compound; space group; theory; mass per unit volume [g cm⁻³]; average nearest-neighbor distance [angstrom]; length of lattice vector a [angstrom]; b [angstrom]; lattice parameter c [angstrom]; ∠(a, c) of the conventional cell [deg]
monoclinic cobalt titanium selenide (CoTi2Se4); C2/m; PBEsol; 6.483; 2.439; 12.90; 3.494; 5.999; 116.9